DFT results

Compound  Case  Functional  Remark  Result
CHCHCHCHCHO adsorbed on Cu(111)  -  rev-vdW-DF2  -  nearest-neighbour C_ads–Cu_surf distance 1.97 Å; nearest-neighbour O_ads–Cu_surf distance 2.02 Å; largest C-C bond length inside the adsorbate 1.44 Å; C-O bond length of the adsorbed species 1.28 Å
CO on the bare Cu2O(111) surface  intact molecule, surface coverage 0.81 nm^-2  r2SCAN+rVV10  distant slab atoms move, so it may depend on the cell's size; the surface is metastable, as it has a lower form  shortest interfacial C-Cu bond, adsorbate C to substrate Cu 1.78 Å; largest C-O bond length change upon adsorption 0.008 Å